Calculated properties

At the SevenNet-0 (machine-learned potential) level, Ir$_{5}$Ru$_{7}$ (space group P3m1) shows an elastic constant C44 of 54.13 GPa, a Poisson's ratio (Hill average) of 0.418, a longitudinal speed of sound in a polycrystal of 4.825 km/s, a transverse speed of sound in a polycrystal of 1.807 km/s and an elastic Debye temperature of 251.8 K.

According to PBEsol+DMFT, NiPd$_{2}$Fe (space group P4/mmm) (under biaxial strain of +1% in the (001) plane) has a largest lasting moment of a d shell in the paramagnet of 2.898 μB and a largest instantaneous moment of a d shell of 3.024 μB.

According to rev-vdW-DF2, W$_{2}$Pb$_{2}$S$_{5}$Se$_{3}$ (space group P3m1) (P = 1 GPa) (remark: doubtful: this method may have relaxed the cell to another structure than the given one) has a density of states within about 0.4 eV of the Fermi level of 0.545 states/eV per atom.

At the PBEsol level, Zr$_{3}$S (space group P6$_{3}$22) shows an energy of formation of -0.84 eV per atom.

At the PBEsol level, Cs$_{2}$AuSb (space group Cmcm) (remark: doubtful) shows a mean electronic relative permittivity of 7.531 and a long-wavelength refractive index (mean over directions) of 2.744.

According to SevenNet-l3i5 (machine-learned potential), RhBiSe (space group P2$_{1}$3) (P = 1.5 GPa) has a volume of 21.4 Å³ per atom.

At the r2SCAN level, ZrCrP (space group Pnma) shows a lattice constant a of 6.447 Å, a lattice constant b of 3.739 Å, a lattice constant c of 7.657 Å, a density of 6.268 g/cm³ and a mean distance to the nearest neighbour of 2.528 Å.

At the HSE06+D3(BJ) level, NiGa$_{2}$S$_{4}$ (space group C2/m) ((001) in-plane biaxial strain of -4.5%, no out-of-plane cell relaxation) shows a largest spin moment on one atom of 1.420 μB.

At the r2SCAN level, YInMn2O7 (space group Imma) shows a net moment of 0.55 μB per atom.

According to r2SCAN, MgCu$_{2}$ZnO$_{4}$ (space group C2) has an energy of formation of -1.45 eV per atom.

According to r2SCAN, CdZrF$_{6}$ (space group Cmme) (remark: doubtful: two programs disagree under PBEsol) has an onset of strong absorption (10 per μm) of 6.752 eV and an extinction coefficient at 193 nm of 0.047.

According to HSE06, IrAl$_{5}$ (space group P4/mmm) (remark: doubtful: it includes the strain energy of another functional's geometry) has an energy of formation of -0.37 eV per atom.